CuPN2 (space group I-42d) by r²SCAN+rVV10 => calculated band gap 2.10 eV